formula, system, method, remark, energy of the final state relative to the neutral site alone and HF in the gas [eV]
oxygen vacancy near the interface between a HfO2/SiO2 stack and Si0.75Ge0.25(001) strained to the silicon lattice, "0.7 Å into the amorphous SiO2 from interface 1, the upper (001) face of Si0.75Ge0.25 against SiO2, total charge 0, reaction: Si-Si + HF → Si-F + H-Si", r2SCAN, one path at one site in one model; the products have a lower arrangement; not checked against measurements, -1.95